Relaxed structures from a DFT study of these cases:
- a 2-atom Co cluster on bare monoclinic WO3(001)
- a single Co adatom on bare monoclinic WO3(001)
- a 3-atom Co cluster on bare monoclinic WO3(001)
- a 4-atom Co cluster on bare monoclinic WO3(001)
- a 5-atom Co cluster on bare monoclinic WO3(001)
- a 6-atom Co cluster on bare monoclinic WO3(001)

They can include metastable forms and reference structures, such as a clean host or a free molecule. Learned potentials proposed many of the starting structures, and made any amorphous part.

A clean slab (96 O and 32 W atoms), relaxed in r2SCAN+rVV10 with the first 64 atoms held:
128
Lattice="10.4162 0 0 -0.0416 10.4161 0 0 0 34.3" pbc="T T F"
O 4.424 1.112 2
O 9.318 1.441 2.007
O 9.612 6.32 2
O 4.089 6.649 2.007
W 4.149 1.048 3.661
W 9.277 1.123 3.662
O 8.126 4.812 3.746
O 2.88 4.854 3.699
W 4.048 6.331 3.662
W 9.336 6.256 3.661
O 2.897 10.02 3.746
O 8.067 10.062 3.699
O 2.665 2.281 3.782
O 5.56 5.127 3.781
O 7.852 7.489 3.782
O 0.332 10.335 3.781
O 7.857 2.3 4.171
O 0.109 2.528 4.24
O 5.28 2.561 4.194
O 0.368 5.108 4.168
O 2.628 7.508 4.171
O 5.297 7.737 4.24
O 0.051 7.769 4.194
O 5.555 10.316 4.168
W 1.564 3.659 4.407
W 6.673 3.763 4.408
W 6.751 8.867 4.407
W 1.444 8.971 4.408
O 9.296 0.739 5.964
O 3.805 1.02 5.976
O 4.067 5.947 5.964
O 8.992 6.228 5.976
O 1.916 3.687 6.095
O 6.723 4.072 6.104
O 7.103 8.895 6.095
O 1.494 9.28 6.104
W 4.215 0.994 7.665
W 9.344 1.102 7.664
O 0.459 2.131 7.727
O 5.624 2.179 7.666
O 8.207 2.538 7.728
O 0.05 4.708 7.725
W 9.402 6.202 7.665
W 4.115 6.31 7.664
O 5.646 7.339 7.727
O 0.395 7.387 7.666
O 2.978 7.746 7.728
O 5.237 9.916 7.725
O 3.039 2.491 8.233
O 5.211 4.751 8.222
O 2.626 5.152 8.223
O 8.226 7.699 8.233
O -0.018 9.959 8.222
O 7.813 10.36 8.223
W 1.601 3.622 8.293
W 6.707 3.693 8.293
O 7.883 5.107 8.284
W 6.788 8.83 8.293
W 1.478 8.902 8.293
O 2.654 10.315 8.284
O 4.554 1.029 9.857
O 9.432 1.367 9.868
O 9.741 6.237 9.857
O 4.203 6.575 9.868
O 6.736 3.253 9.977
O 1.204 3.588 9.988
O 1.508 8.462 9.977
O 6.391 8.796 9.988
W 9.462 0.918 11.55
W 4.233 6.126 11.55
W 4.152 0.984 11.55
O 2.728 2.135 11.618
O 3.065 4.72 11.553
O 8.322 4.672 11.609
O 5.744 5.086 11.626
W 9.339 6.192 11.55
O 7.916 7.343 11.618
O 3.093 9.88 11.609
O 8.252 9.928 11.553
O 0.515 10.294 11.626
O 7.973 2.088 12.113
O 5.297 2.491 12.13
O 0.49 5.128 12.112
O 2.744 7.296 12.113
O 0.069 7.699 12.13
O 5.677 10.336 12.112
O 0.135 2.442 12.186
W 6.818 3.511 12.182
W 1.538 3.619 12.181
O 5.322 7.65 12.186
W 1.59 8.719 12.182
W 6.725 8.827 12.181
O 9.447 0.54 13.735
O 3.841 0.916 13.744
O 4.218 5.748 13.735
O 9.029 6.124 13.744
O 1.952 3.607 13.871
O 6.885 3.882 13.881
O 7.139 8.815 13.871
O 1.656 9.09 13.881
W 9.512 0.852 15.431
W 4.198 0.96 15.432
W 4.283 6.06 15.431
W 9.385 6.168 15.432
O 0.473 2.056 15.64
O 5.643 2.088 15.593
O 0.414 7.296 15.593
O 5.66 7.264 15.64
O 8.31 2.306 15.675
O 0.156 4.712 15.683
O 3.081 7.514 15.675
O 5.343 9.92 15.683
O 3.084 2.326 16.055
O 5.38 4.69 16.057
O 2.821 5.012 16.115
O 8.271 7.534 16.055
O 0.151 9.899 16.057
O 8.008 10.22 16.115
W 6.908 3.496 16.18
W 1.616 3.577 16.183
O 8.068 4.967 16.161
W 1.679 8.704 16.18
W 6.803 8.785 16.183
O 2.839 10.175 16.161
O 6.848 3.168 17.832
O 1.334 3.494 17.843
O 1.619 8.376 17.832
O 6.522 8.703 17.843

A slab (1 Co, 96 O and 32 W atoms, net moment 3 μB), relaxed in r2SCAN+rVV10 with the first 64 atoms held:
129
Lattice="10.4162 0 0 -0.0416 10.4161 0 0 0 34.3" pbc="T T F"
O 4.424 1.112 2
O 9.318 1.441 2.007
O 9.612 6.32 2
O 4.089 6.649 2.007
W 4.149 1.048 3.661
W 9.276 1.123 3.662
O 8.126 4.812 3.746
O 2.88 4.854 3.699
W 4.048 6.331 3.662
W 9.336 6.256 3.661
O 2.897 10.02 3.746
O 8.067 10.062 3.699
O 2.665 2.281 3.782
O 5.56 5.126 3.781
O 7.852 7.489 3.782
O 0.332 10.335 3.781
O 7.857 2.3 4.171
O 0.109 2.528 4.24
O 5.28 2.56 4.194
O 0.368 5.108 4.168
O 2.628 7.508 4.171
O 5.297 7.736 4.24
O 0.051 7.768 4.194
O 5.555 10.316 4.168
W 1.564 3.659 4.407
W 6.673 3.763 4.408
W 6.751 8.867 4.407
W 1.444 8.971 4.408
O 9.296 0.739 5.964
O 3.805 1.02 5.976
O 4.067 5.947 5.964
O 8.992 6.228 5.976
O 1.916 3.687 6.095
O 6.723 4.072 6.104
O 7.103 8.895 6.095
O 1.494 9.28 6.104
W 4.214 0.994 7.665
W 9.344 1.102 7.664
O 0.459 2.131 7.727
O 5.624 2.179 7.666
O 8.207 2.538 7.728
O 0.05 4.708 7.725
W 9.402 6.202 7.665
W 4.115 6.31 7.664
O 5.646 7.339 7.727
O 0.395 7.387 7.666
O 2.978 7.746 7.728
O 5.237 9.916 7.725
O 3.039 2.491 8.233
O 5.211 4.751 8.222
O 2.626 5.152 8.223
O 8.226 7.699 8.233
O -0.018 9.959 8.222
O 7.813 10.36 8.223
W 1.601 3.622 8.293
W 6.707 3.694 8.293
O 7.883 5.107 8.284
W 6.788 8.83 8.293
W 1.478 8.902 8.293
O 2.654 10.315 8.284
O 4.554 1.029 9.857
O 9.432 1.367 9.868
O 9.741 6.237 9.857
O 4.203 6.575 9.868
O 6.734 3.261 9.989
O 1.197 3.59 9.988
O 1.498 8.451 9.974
O 6.384 8.803 9.99
W 9.472 0.908 11.545
W 4.129 0.971 11.544
O 3.056 4.714 11.532
W 4.226 6.116 11.546
W 9.33 6.192 11.548
O 8.246 9.936 11.542
O 2.728 2.146 11.592
O 8.32 4.665 11.612
O 5.747 5.084 11.636
O 7.91 7.341 11.593
O 3.084 9.867 11.57
O 0.523 10.296 11.596
O 7.974 2.095 12.124
O 5.301 2.486 12.148
O 0.493 5.126 12.13
O 2.74 7.298 12.103
O 0.055 7.696 12.123
O 5.663 10.338 12.134
O 0.139 2.437 12.195
W 6.814 3.501 12.17
W 1.536 3.62 12.194
O 5.317 7.645 12.182
W 1.579 8.709 12.171
W 6.713 8.828 12.163
O 9.492 0.51 13.721
O 3.704 0.906 13.69
O 4.153 5.744 13.683
O 9.016 6.139 13.739
O 7.169 8.797 13.841
O 1.98 3.595 13.884
O 6.904 3.891 13.898
O 1.628 9.095 13.864
W 9.492 0.817 15.417
W 4.143 0.9 15.36
O 5.392 2.369 15.43
W 4.203 6.166 15.357
W 9.334 6.209 15.433
O 5.412 7.525 15.493
O 5.532 10.191 15.541
O 0.324 2.249 15.623
O 2.801 7.314 15.643
O 8.144 2.15 15.715
O 0.351 4.966 15.706
O 0.159 7.556 15.654
W 6.935 3.509 16.018
O 5.54 4.978 16.021
O 8.01 7.345 16.087
W 6.762 8.787 16.136
O 2.997 10.007 16.061
O 8.181 10.035 16.085
W 1.492 3.579 16.216
O 8.258 4.792 16.172
W 1.585 8.713 16.224
O 0.33 10.138 16.157
O 3.016 2.203 16.3
O 3.073 4.804 16.27
Co 4.431 3.489 16.896
O 6.413 3.202 17.663
O 6.383 8.809 17.78
O 1.19 3.555 17.877
O 1.627 8.412 17.882

A slab (1 Co, 96 O and 32 W atoms, net moment 3 μB), relaxed in r2SCAN+rVV10 with the first 64 atoms held:
129
Lattice="10.4162 0 0 -0.0416 10.4161 0 0 0 34.3" pbc="T T F"
O 4.424 1.112 2
O 9.318 1.441 2.007
O 9.612 6.32 2
O 4.089 6.649 2.007
W 4.149 1.048 3.661
W 9.276 1.123 3.662
O 8.126 4.812 3.746
O 2.88 4.854 3.699
W 4.048 6.331 3.662
W 9.336 6.256 3.661
O 2.897 10.02 3.746
O 8.067 10.062 3.699
O 2.665 2.281 3.782
O 5.56 5.126 3.781
O 7.852 7.489 3.782
O 0.332 10.335 3.781
O 7.857 2.3 4.171
O 0.109 2.528 4.24
O 5.28 2.56 4.194
O 0.368 5.108 4.168
O 2.628 7.508 4.171
O 5.297 7.736 4.24
O 0.051 7.768 4.194
O 5.555 10.316 4.168
W 1.564 3.659 4.407
W 6.673 3.763 4.408
W 6.751 8.867 4.407
W 1.444 8.971 4.408
O 9.296 0.739 5.964
O 3.805 1.02 5.976
O 4.067 5.947 5.964
O 8.992 6.228 5.976
O 1.916 3.687 6.095
O 6.723 4.072 6.104
O 7.103 8.895 6.095
O 1.494 9.28 6.104
W 4.214 0.994 7.665
W 9.344 1.102 7.664
O 0.459 2.131 7.727
O 5.624 2.179 7.666
O 8.207 2.538 7.728
O 0.05 4.708 7.725
W 9.402 6.202 7.665
W 4.115 6.31 7.664
O 5.646 7.339 7.727
O 0.395 7.387 7.666
O 2.978 7.746 7.728
O 5.237 9.916 7.725
O 3.039 2.491 8.233
O 5.211 4.751 8.222
O 2.626 5.152 8.223
O 8.226 7.699 8.233
O -0.018 9.959 8.222
O 7.813 10.36 8.223
W 1.601 3.622 8.293
W 6.707 3.694 8.293
O 7.883 5.107 8.284
W 6.788 8.83 8.293
W 1.478 8.902 8.293
O 2.654 10.315 8.284
O 4.554 1.029 9.857
O 9.432 1.367 9.868
O 9.741 6.237 9.857
O 4.203 6.575 9.868
O 6.739 3.228 9.973
O 1.209 3.59 9.99
O 1.506 8.461 9.986
O 6.388 8.794 9.991
W 9.471 0.91 11.547
W 4.14 0.981 11.547
W 4.259 6.105 11.543
W 9.328 6.171 11.545
O 8.255 9.927 11.538
O 2.73 2.145 11.627
O 8.332 4.649 11.563
O 3.07 4.716 11.567
O 5.766 5.082 11.554
O 7.924 7.338 11.61
O 3.089 9.871 11.587
O 0.528 10.297 11.619
O 7.984 2.084 12.139
O 5.297 2.481 12.128
O 0.503 5.139 12.105
O 2.752 7.3 12.133
O 0.076 7.7 12.144
O 5.674 10.331 12.119
O 0.139 2.446 12.182
W 6.82 3.494 12.156
W 1.534 3.626 12.207
O 5.33 7.634 12.193
W 1.594 8.701 12.165
W 6.725 8.828 12.168
O 9.493 0.524 13.715
O 3.79 0.903 13.707
O 4.29 5.653 13.693
O 9.005 6.049 13.709
O 6.854 3.94 13.834
O 7.178 8.817 13.848
O 1.899 3.633 13.914
O 1.674 9.109 13.892
W 9.411 0.888 15.399
W 4.213 0.959 15.378
W 4.327 6.061 15.371
W 9.294 6.157 15.41
O 0.33 7.416 15.44
O 5.519 2.244 15.498
O 8.158 2.238 15.518
O 5.582 7.385 15.523
O 2.98 7.396 15.57
O 5.462 10.06 15.617
O 0.313 2.224 15.742
O 0.291 4.961 16.045
W 1.627 8.841 16.017
O 2.994 2.218 16.118
O 5.461 4.828 16.134
O 8.15 4.859 16.068
O 8.197 7.456 16.074
O 0.275 10.077 16.102
O 8.112 10.145 16.12
W 6.844 3.473 16.151
O 2.896 4.97 16.232
W 6.775 8.786 16.16
O 2.97 10.084 16.167
W 1.605 3.443 16.311
Co 1.581 6.336 16.723
O 1.576 8.13 17.636
O 6.859 3.095 17.795
O 6.456 8.733 17.814
O 1.418 3.393 17.988

A slab (1 Co, 96 O and 32 W atoms, net moment 3 μB), relaxed in r2SCAN+rVV10 with the first 64 atoms held:
129
Lattice="10.4162 0 0 -0.0416 10.4161 0 0 0 34.3" pbc="T T F"
O 4.424 1.112 2
O 9.318 1.441 2.007
O 9.612 6.32 2
O 4.089 6.649 2.007
W 4.149 1.048 3.661
W 9.276 1.123 3.662
O 8.126 4.812 3.746
O 2.88 4.854 3.699
W 4.048 6.331 3.662
W 9.336 6.256 3.661
O 2.897 10.02 3.746
O 8.067 10.062 3.699
O 2.665 2.281 3.782
O 5.56 5.126 3.781
O 7.852 7.489 3.782
O 0.332 10.335 3.781
O 7.857 2.3 4.171
O 0.109 2.528 4.24
O 5.28 2.56 4.194
O 0.368 5.108 4.168
O 2.628 7.508 4.171
O 5.297 7.736 4.24
O 0.051 7.768 4.194
O 5.555 10.316 4.168
W 1.564 3.659 4.407
W 6.673 3.763 4.408
W 6.751 8.867 4.407
W 1.444 8.971 4.408
O 9.296 0.739 5.964
O 3.805 1.02 5.976
O 4.067 5.947 5.964
O 8.992 6.228 5.976
O 1.916 3.687 6.095
O 6.723 4.072 6.104
O 7.103 8.895 6.095
O 1.494 9.28 6.104
W 4.214 0.994 7.665
W 9.344 1.102 7.664
O 0.459 2.131 7.727
O 5.624 2.179 7.666
O 8.207 2.538 7.728
O 0.05 4.708 7.725
W 9.402 6.202 7.665
W 4.115 6.31 7.664
O 5.646 7.339 7.727
O 0.395 7.387 7.666
O 2.978 7.746 7.728
O 5.237 9.916 7.725
O 3.039 2.491 8.233
O 5.211 4.751 8.222
O 2.626 5.152 8.223
O 8.226 7.699 8.233
O -0.018 9.959 8.222
O 7.813 10.36 8.223
W 1.601 3.622 8.293
W 6.707 3.694 8.293
O 7.883 5.107 8.284
W 6.788 8.83 8.293
W 1.478 8.902 8.293
O 2.654 10.315 8.284
O 4.554 1.029 9.857
O 9.432 1.367 9.868
O 9.741 6.237 9.857
O 4.203 6.575 9.868
O 6.74 3.249 9.979
O 1.194 3.594 9.987
O 1.515 8.445 9.976
O 6.393 8.804 9.993
W 9.477 0.905 11.545
W 4.139 0.989 11.546
O 3.059 4.72 11.537
W 4.242 6.112 11.544
W 9.329 6.195 11.547
O 2.728 2.141 11.58
O 8.319 4.669 11.6
O 5.752 5.084 11.602
O 7.916 7.352 11.607
O 3.1 9.873 11.588
O 8.243 9.931 11.568
O 0.524 10.29 11.569
O 7.984 2.094 12.144
O 5.303 2.486 12.138
O 0.487 5.13 12.128
O 2.757 7.295 12.146
O 0.072 7.694 12.128
O 5.672 10.332 12.149
O 0.139 2.433 12.182
W 6.826 3.504 12.188
W 1.532 3.624 12.173
O 5.325 7.643 12.183
W 1.598 8.71 12.162
W 6.717 8.829 12.195
O 9.519 0.487 13.7
O 3.752 0.948 13.715
O 4.271 5.676 13.712
O 8.979 6.125 13.717
O 1.634 9.15 13.846
O 1.976 3.595 13.854
O 6.875 3.916 13.887
O 7.132 8.77 13.896
W 9.54 0.851 15.386
W 4.111 0.965 15.4
W 4.16 6.065 15.388
W 9.427 6.161 15.383
O 0.3 7.442 15.488
O 2.991 7.469 15.466
O 0.423 2.151 15.593
O 5.529 2.22 15.556
O 8.25 2.237 15.609
O 0.22 4.814 15.624
O 5.443 10.073 15.64
O 5.574 7.337 15.782
O 3.003 2.266 16.136
O 2.889 4.946 16.086
W 1.637 8.717 16.135
O 0.247 10.015 16.127
O 2.927 10.098 16.129
O 8.117 10.171 16.109
W 6.868 3.367 16.15
W 1.586 3.531 16.199
O 5.487 4.862 16.232
O 8.127 4.932 16.239
O 8.182 7.431 16.199
W 6.78 8.905 16.18
Co 6.783 6.194 16.88
O 6.856 3.043 17.81
O 1.671 8.273 17.764
O 1.26 3.558 17.853
O 6.506 8.819 17.858

A slab (1 Co, 96 O and 32 W atoms, net moment 2.6 μB), relaxed in r2SCAN+rVV10 with the first 64 atoms held:
129
Lattice="10.4162 0 0 -0.0416 10.4161 0 0 0 34.3" pbc="T T F"
O 4.424 1.112 2
O 9.318 1.441 2.007
O 9.612 6.32 2
O 4.089 6.649 2.007
W 4.149 1.048 3.661
W 9.276 1.123 3.662
O 8.126 4.812 3.746
O 2.88 4.854 3.699
W 4.048 6.331 3.662
W 9.336 6.256 3.661
O 2.897 10.02 3.746
O 8.067 10.062 3.699
O 2.665 2.281 3.782
O 5.56 5.126 3.781
O 7.852 7.489 3.782
O 0.332 10.335 3.781
O 7.857 2.3 4.171
O 0.109 2.528 4.24
O 5.28 2.56 4.194
O 0.368 5.108 4.168
O 2.628 7.508 4.171
O 5.297 7.736 4.24
O 0.051 7.768 4.194
O 5.555 10.316 4.168
W 1.564 3.659 4.407
W 6.673 3.763 4.408
W 6.751 8.867 4.407
W 1.444 8.971 4.408
O 9.296 0.739 5.964
O 3.805 1.02 5.976
O 4.067 5.947 5.964
O 8.992 6.228 5.976
O 1.916 3.687 6.095
O 6.723 4.072 6.104
O 7.103 8.895 6.095
O 1.494 9.28 6.104
W 4.214 0.994 7.665
W 9.344 1.102 7.664
O 0.459 2.131 7.727
O 5.624 2.179 7.666
O 8.207 2.538 7.728
O 0.05 4.708 7.725
W 9.402 6.202 7.665
W 4.115 6.31 7.664
O 5.646 7.339 7.727
O 0.395 7.387 7.666
O 2.978 7.746 7.728
O 5.237 9.916 7.725
O 3.039 2.491 8.233
O 5.211 4.751 8.222
O 2.626 5.152 8.223
O 8.226 7.699 8.233
O -0.018 9.959 8.222
O 7.813 10.36 8.223
W 1.601 3.622 8.293
W 6.707 3.694 8.293
O 7.883 5.107 8.284
W 6.788 8.83 8.293
W 1.478 8.902 8.293
O 2.654 10.315 8.284
O 4.554 1.029 9.857
O 9.432 1.367 9.868
O 9.741 6.237 9.857
O 4.203 6.575 9.868
O 6.742 3.269 9.998
O 1.204 3.59 9.994
O 1.505 8.456 9.979
O 6.393 8.802 9.995
W 4.175 0.993 11.549
W 9.468 0.971 11.552
O 2.735 2.151 11.614
O 3.022 4.744 11.572
W 4.217 6.183 11.555
W 9.38 6.217 11.552
O 7.919 7.347 11.615
O 3.053 9.896 11.606
O 8.215 9.965 11.584
O 0.466 10.258 11.615
O 8.284 4.696 11.657
O 5.689 5.044 11.659
O 7.972 2.11 12.137
O 5.32 2.459 12.147
O 0.44 5.079 12.149
O 2.738 7.314 12.117
O 0.077 7.671 12.12
O 5.616 10.289 12.149
O 0.157 2.411 12.193
W 1.588 3.624 12.194
W 6.823 3.553 12.156
O 5.337 7.619 12.179
W 1.593 8.767 12.176
W 6.768 8.83 12.165
O 3.666 0.917 13.712
O 4.142 5.732 13.708
O 9.495 0.49 13.755
O 8.996 6.181 13.778
O 1.981 3.594 13.909
O 6.886 3.907 13.925
O 7.171 8.792 13.867
O 1.605 9.106 13.89
W 9.498 0.82 15.435
W 4.143 0.922 15.36
O 5.374 2.387 15.399
W 4.196 6.178 15.364
W 9.323 6.232 15.459
O 5.39 7.548 15.486
O 5.546 10.223 15.503
O 0.31 2.264 15.622
O 2.783 7.331 15.615
O 8.134 2.154 15.693
O 0.359 4.994 15.673
O 0.146 7.575 15.711
W 6.946 3.523 15.955
O 5.538 5.01 16.027
O 7.992 7.36 16.12
W 6.754 8.809 16.11
O 3.013 10.022 16.091
O 8.18 10.048 16.113
W 1.488 3.604 16.182
O 8.266 4.793 16.194
W 1.594 8.73 16.217
O 0.342 10.16 16.185
O 3.018 2.234 16.298
O 3.063 4.832 16.284
Co 4.441 3.512 16.896
O 6.376 3.195 17.595
O 6.33 8.839 17.746
O 1.17 3.581 17.842
O 1.656 8.418 17.873

A slab (1 Co, 96 O and 32 W atoms, net moment 3 μB), relaxed in r2SCAN+rVV10 with the first 64 atoms held:
129
Lattice="10.4162 0 0 -0.0416 10.4161 0 0 0 34.3" pbc="T T F"
O 4.424 1.112 2
O 9.318 1.441 2.007
O 9.612 6.32 2
O 4.089 6.649 2.007
W 4.149 1.048 3.661
W 9.276 1.123 3.662
O 8.126 4.812 3.746
O 2.88 4.854 3.699
W 4.048 6.331 3.662
W 9.336 6.256 3.661
O 2.897 10.02 3.746
O 8.067 10.062 3.699
O 2.665 2.281 3.782
O 5.56 5.126 3.781
O 7.852 7.489 3.782
O 0.332 10.335 3.781
O 7.857 2.3 4.171
O 0.109 2.528 4.24
O 5.28 2.56 4.194
O 0.368 5.108 4.168
O 2.628 7.508 4.171
O 5.297 7.736 4.24
O 0.051 7.768 4.194
O 5.555 10.316 4.168
W 1.564 3.659 4.407
W 6.673 3.763 4.408
W 6.751 8.867 4.407
W 1.444 8.971 4.408
O 9.296 0.739 5.964
O 3.805 1.02 5.976
O 4.067 5.947 5.964
O 8.992 6.228 5.976
O 1.916 3.687 6.095
O 6.723 4.072 6.104
O 7.103 8.895 6.095
O 1.494 9.28 6.104
W 4.214 0.994 7.665
W 9.344 1.102 7.664
O 0.459 2.131 7.727
O 5.624 2.179 7.666
O 8.207 2.538 7.728
O 0.05 4.708 7.725
W 9.402 6.202 7.665
W 4.115 6.31 7.664
O 5.646 7.339 7.727
O 0.395 7.387 7.666
O 2.978 7.746 7.728
O 5.237 9.916 7.725
O 3.039 2.491 8.233
O 5.211 4.751 8.222
O 2.626 5.152 8.223
O 8.226 7.699 8.233
O -0.018 9.959 8.222
O 7.813 10.36 8.223
W 1.601 3.622 8.293
W 6.707 3.694 8.293
O 7.883 5.107 8.284
W 6.788 8.83 8.293
W 1.478 8.902 8.293
O 2.654 10.315 8.284
O 4.554 1.029 9.857
O 9.432 1.367 9.868
O 9.741 6.237 9.857
O 4.203 6.575 9.868
O 6.745 3.233 9.976
O 1.218 3.592 9.996
O 1.512 8.469 9.995
O 6.394 8.795 9.995
W 9.37 6.197 11.549
W 4.187 1.009 11.551
W 9.464 0.975 11.555
O 2.735 2.153 11.647
O 3.033 4.748 11.613
O 8.297 4.68 11.597
O 5.706 5.04 11.572
W 4.254 6.166 11.551
O 7.927 7.347 11.625
O 3.052 9.901 11.634
O 8.22 9.958 11.577
O 0.469 10.254 11.644
O 7.983 2.099 12.15
O 5.317 2.456 12.124
O 0.445 5.088 12.131
O 2.749 7.316 12.142
O 0.094 7.672 12.142
O 5.62 10.284 12.137
O 0.157 2.418 12.182
W 1.585 3.629 12.213
W 6.833 3.551 12.16
O 5.348 7.608 12.192
W 1.604 8.751 12.154
W 6.777 8.834 12.17
O 9.481 0.511 13.747
O 3.766 0.942 13.737
O 4.289 5.636 13.722
O 8.953 6.074 13.733
O 1.905 3.622 13.939
O 6.833 3.949 13.86
O 7.18 8.818 13.873
O 1.65 9.119 13.923
W 9.392 0.91 15.411
W 4.204 0.976 15.393
W 4.319 6.079 15.381
W 9.28 6.182 15.415
O 0.29 7.443 15.442
O 8.131 2.248 15.487
O 5.494 2.273 15.542
O 2.959 7.391 15.529
O 5.562 7.406 15.514
O 5.473 10.088 15.582
O 0.289 2.245 15.737
O 0.315 4.987 15.974
W 1.609 8.884 15.974
O 2.977 2.224 16.141
W 6.837 3.499 16.141
O 8.174 4.862 16.104
O 8.173 7.468 16.093
W 6.768 8.811 16.136
O 0.272 10.114 16.136
O 5.48 4.866 16.164
O 2.912 4.971 16.25
O 2.978 10.084 16.184
O 8.107 10.159 16.154
W 1.599 3.461 16.278
Co 1.584 6.347 16.691
O 1.571 8.127 17.581
O 6.88 3.096 17.78
O 6.403 8.751 17.783
O 1.373 3.434 17.953

A clean slab (96 O and 32 W atoms), relaxed in PBEsol with the first 64 atoms held:
128
Lattice="10.4162 0 0 -0.0416 10.4161 0 0 0 34.3" pbc="T T F"
O 4.424 1.112 2
O 9.318 1.441 2.007
O 9.612 6.32 2
O 4.089 6.649 2.007
W 4.149 1.048 3.661
W 9.277 1.123 3.662
O 8.126 4.812 3.746
O 2.88 4.854 3.699
W 4.048 6.331 3.662
W 9.336 6.256 3.661
O 2.897 10.02 3.746
O 8.067 10.062 3.699
O 2.665 2.281 3.782
O 5.56 5.127 3.781
O 7.852 7.489 3.782
O 0.332 10.335 3.781
O 7.857 2.3 4.171
O 0.109 2.528 4.24
O 5.28 2.561 4.194
O 0.368 5.108 4.168
O 2.628 7.508 4.171
O 5.297 7.737 4.24
O 0.051 7.769 4.194
O 5.555 10.316 4.168
W 1.564 3.659 4.407
W 6.673 3.763 4.408
W 6.751 8.867 4.407
W 1.444 8.971 4.408
O 9.296 0.739 5.964
O 3.805 1.02 5.976
O 4.067 5.947 5.964
O 8.992 6.228 5.976
O 1.916 3.687 6.095
O 6.723 4.072 6.104
O 7.103 8.895 6.095
O 1.494 9.28 6.104
W 4.215 0.994 7.665
W 9.344 1.102 7.664
O 0.459 2.131 7.727
O 5.624 2.179 7.666
O 8.207 2.538 7.728
O 0.05 4.708 7.725
W 9.402 6.202 7.665
W 4.115 6.31 7.664
O 5.646 7.339 7.727
O 0.395 7.387 7.666
O 2.978 7.746 7.728
O 5.237 9.916 7.725
O 3.039 2.491 8.233
O 5.211 4.751 8.222
O 2.626 5.152 8.223
O 8.226 7.699 8.233
O -0.018 9.959 8.222
O 7.813 10.36 8.223
W 1.601 3.622 8.293
W 6.707 3.693 8.293
O 7.883 5.107 8.284
W 6.788 8.83 8.293
W 1.478 8.902 8.293
O 2.654 10.315 8.284
O 4.554 1.029 9.857
O 9.432 1.367 9.868
O 9.741 6.237 9.857
O 4.203 6.575 9.868
O 6.73 3.288 9.991
O 1.236 3.58 10
O 1.501 8.496 9.991
O 6.423 8.788 10
W 4.204 0.972 11.569
W 9.433 0.967 11.569
O 3.067 4.74 11.596
O 8.31 4.702 11.643
W 4.204 6.175 11.569
W 9.392 6.18 11.569
O 3.081 9.91 11.643
O 8.254 9.948 11.596
O 2.759 2.15 11.684
O 5.728 5.107 11.69
O 7.946 7.358 11.684
O 0.499 10.315 11.69
O 7.976 2.127 12.088
O 5.311 2.493 12.13
O 0.504 5.126 12.084
O 2.748 7.335 12.088
O 0.082 7.701 12.13
O 5.691 10.334 12.084
O 0.141 2.455 12.18
W 1.577 3.596 12.198
W 6.799 3.565 12.199
O 5.329 7.663 12.18
W 1.571 8.773 12.199
W 6.764 8.805 12.198
O 9.413 0.632 13.772
O 3.92 0.903 13.777
O 4.184 5.84 13.772
O 9.107 6.111 13.777
O 1.917 3.622 13.909
O 6.881 3.863 13.916
O 7.105 8.83 13.909
O 1.652 9.071 13.916
W 9.479 0.902 15.48
W 4.219 0.953 15.48
W 4.25 6.11 15.48
W 9.406 6.161 15.48
O 0.448 2.095 15.72
O 5.63 2.118 15.689
O 0.401 7.326 15.689
O 5.635 7.303 15.72
O 8.278 2.322 15.77
O 0.173 4.734 15.778
O 3.049 7.53 15.77
O 5.36 9.943 15.778
O 3.072 2.323 16.077
O 5.378 4.734 16.079
O 8.259 7.531 16.077
O 0.149 9.942 16.079
W 6.872 3.54 16.245
W 1.635 3.571 16.248
O 2.832 5.013 16.157
O 8.069 4.982 16.188
W 1.643 8.748 16.245
W 6.822 8.779 16.248
O 2.84 10.19 16.188
O 8.019 10.221 16.157
O 6.816 3.257 17.914
O 1.386 3.491 17.92
O 1.587 8.465 17.914
O 6.573 8.699 17.92
